First-principles data

When a free-standing (-111) film of 6 cation layers cut from monoclinic (P21/c) HfO2 (bare, doped with 1 La for Hf and 1 F for O per 44 Å² cell, dopants in the second cation layer) is calculated with r²SCAN on r²SCAN+rVV10 geometries (remark: the same calculation in r2SCAN+rVV10 missed its lab check), the ΔE_seg referenced to the film's central layers (negative if exothermic) is -0.156 eV per La.